A surface Ti atom (bonded to 5 N, and to O of the adsorbate; 1.1 Å below the adsorbate-free surface's top heavy atom; one of 3 alike) beside reacted CO2 (turned into CHNO2 (with NH from the slab, on Ti)) on (111)-oriented TiN with one NH on every N site of the next growth layer (coverage = 1.08/nm2) was studied in PBEsol ΔSCF on r²SCAN+rVV10 geometries (remark: its lab check passed, but had no case like this; an idealized termination; other products may be lower), where its titanium 2p3/2 core-electron binding energy shift (ΔCEBE) from the same level in the substrate equals 0.07 eV.
A surface Ti atom (bonded to 5 O, and to O of the adsorbate; 1.3 Å below the adsorbate-free surface's top heavy atom; one of 2 alike) beside reacted HCOOH (split into CHO2 (on Ti) and H (on O)) on bare rutile TiO2(110) (coverage 0.87 per nm²) was studied in HSE06 ΔSCF on r²SCAN+rVV10 geometries (remark: other products may be lower; less sure, as electrons probably drifted into a level that the hole pulls down; less sure for a transition metal in a compound), where its titanium 2p3/2 core-electron binding energy shift (ΔCEBE) from the same level in the substrate equals 0.25 eV.